Calculated properties

When CsYHgSe3 in Cmcm is calculated with QSGW with the vertex, the band gap by QSGW with the vertex is 3.09 eV and the least direct gap by QSGW with the vertex is 3.09 eV. When CsYHgSe3 (Cmcm) is measured, the optical gap is 2.54 eV (orthorhombic, single crystal, (001) face) and the band gap is 2.54 eV (orthorhombic, single crystal, (001) face, measured on (001) crystal face). We ran r2SCAN meta-GGA on the (0001) surface of TiV3Zn2C2 in P3m1 and found that its surface energy is 1.74 J/m2. When jeppeite (K2Ti6O13) in C2/m is calculated with the Bethe-Salpeter equation for an X-ray absorption spectrum (on r²SCAN's bands) (remark: at one of O's 7 sites), the cross-section at the first peak of the O K edge by the Bethe-Salpeter equation is 2.51 Mb. We ran r2SCAN meta-GGA on Au3 Rh3 Sc2 in Pmmm, No. 47 and found that its volume is 16.1 Å³/atom. When Cu1 F6 V1 in P-1, No. 2 is calculated with r2SCAN meta-GGA, the free path beyond which half of the heat is carried at 300 K by the Boltzmann equation in r2SCAN is 11.5 nm and the share of the heat-carrying phonons' scattering that is by four-phonon collisions at 300 K by the Boltzmann equation in r2SCAN is 17.0 %. We ran Boltzmann equation in r²SCAN on silver aluminium telluride (AgAlTe2) in I-42d, No. 122 and found that its share of the lattice thermal conductivity that is tunnelling between modes at 300 K by the Boltzmann equation in r2SCAN is 5.00 %, its ratio of the best direction's lattice thermal conductivity to the worst's at 300 K by the Boltzmann equation in r2SCAN is 1.05, its lattice thermal conductivity in its worst direction at 300 K by the Boltzmann equation in r2SCAN is 1.59 W/(m K), its mean width of the phonons, as a share of their frequency, in r2SCAN at 300 K is 2.5 % and its mean lattice thermal conductivity at 300 K by the Boltzmann equation in r2SCAN is 1.64 W/(m K). When Nb1 W2 in Fmmm, No. 69 is calculated with r2SCAN meta-GGA, the magnetic moment is 0.00 μB/atom. When As4 Cd1 Ge2 Zn1 in I-4, No. 82 is calculated with r2SCAN meta-GGA, the formation energy is -0.18 eV/atom. When Sn4 Sr1 in Cmcm, No. 63 is calculated with the bands' velocities (r²SCAN, with PBEsol's spin-orbit correction), the plasma energy in r2SCAN is 4.98 eV. We ran Boltzmann equation in the hybrid HSE06 on O4 Y2 in C2/m, No. 12 and found that its share of the lattice thermal conductivity that is tunnelling between modes at 300 K by the Boltzmann equation in HSE06 is 1.16 %, its ratio of the best direction's lattice thermal conductivity to the worst's at 300 K by the Boltzmann equation in HSE06 is 1.18, its lattice thermal conductivity in its worst direction at 300 K by the Boltzmann equation in HSE06 is 15.13 W/(m K), its mean width of the phonons, as a share of their frequency, at 300 K by the Boltzmann equation in HSE06 is 1.24 % and its mean lattice thermal conductivity in HSE06 at 300 K is 16.9 W/(m K). We ran r2SCAN meta-GGA on KAsTeO6 in P312 and found that its theoretical band gap is 3.77 eV. We ran r²SCAN+U on MgMoF6 in R-3 and found that its formation energy is -3.17 eV/atom. When Fe1 Ge1 Mn4 in C2/m, No. 12 is calculated with r2SCAN meta-GGA, the bulk modulus is 92 GPa. We ran r2SCAN meta-GGA on the (11-1) facet of Nb2 O11 Sr6 in P1, No. 1 and found that its surface energy is 1.08 J/m2. When B1 Mn1 O4 Pb1 in Pnma, No. 62 is calculated with r2SCAN meta-GGA, the magnetic moment is 0.57 μB/atom. We ran Boltzmann equation in r²SCAN+U on Gd2Ni2O5 in Cc (temperature: 300) (remark: without scattering by spins) and found that its mean lattice thermal conductivity in r2SCAN+U at 300 K is 4.35 W/(m K), its lattice thermal conductivity in its worst direction at 300 K by the Boltzmann equation in r2SCAN+U is 4.16 W/(m K) and its ratio of the best direction's lattice thermal conductivity to the worst's at 300 K by the Boltzmann equation in r2SCAN+U is 1.13.